Simulation summary

Al(i) in zinc blende InAs was studied in DD-RSH-CAM (remark: a lower state may be missing; spin-orbit coupling matters here, and is left out; a less sure level; this method missed its lab check), where its ε(3+/2+) − E_v equals 0.47 eV and its E_c − ε(3+/2+) equals 0.06 eV.
Within ωB97M-V//r2SCAN+rVV10, the reaction (O)2GaMe* + H2O → (O)2Ga(OH)* + CH4 (co-reactant's ligand exchange; following O-H* + GaMe3 → O-GaMe2* + CH4 and then O-H* + O-GaMe2* → (O)2GaMe* + CH4; the grafted Ga is bonded to two O and two OH of the surface) on hydroxyl-terminated β-Ga2O3(010), 5.8 terminal OH and 5.8 bridging OH per nm² (periodic surface cell, 1.37 nm²) (remark: not checked against measurements) is found to have a precursor-state adsorption energy before reaction (negative = bound) of -1.13 eV, an energy change on going from the separated reactants to the separated products of -0.43 eV, a ΔE_rxn from the separated reactants to the separated products, at the most favourable site found of -0.81 eV, a reaction energy to the adsorbed product state, referenced to the separated reactants, before desorption of -0.71 eV and an energy needed to release the adsorbed product into the gas phase of 0.27 eV.
The reaction GeH3SiH3(g) → GeH2SiH3* + H* (dissociative adsorption) at two bonded surface atoms (bare Si and bare Si) on (110)-oriented Si with an otherwise H-saturated surface (slab area 1.25 nm² per cell) was studied in transition-state theory on RPBE//r2SCAN+rVV10 (remark: r2SCAN+rVV10 missed its lab check on barriers), where its log10 of the gas-surface reaction rate per available site (s⁻¹) at a reactant partial pressure of 1 Torr and 400 °C equals -2.7, its log10 of the gas-surface reaction rate per available site (s⁻¹) at a reactant partial pressure of 1 Torr and 600 °C equals -1.7, its log10 of the gas-surface reaction rate per available site (s⁻¹) at a reactant partial pressure of 1 Torr and 800 °C equals -1.1 and its log10 of the gas-surface reaction rate per available site (s⁻¹) at a reactant partial pressure of 1 Torr and 1000 °C equals -0.6.
the ZnF + I channel of gas-phase ZnFI dissociation was studied in r2SCAN-D4//ωB97X-D3(BJ) (remark: not checked against measurements), where its bond dissociation energy (BDE) at 0 K equals 3.23 eV.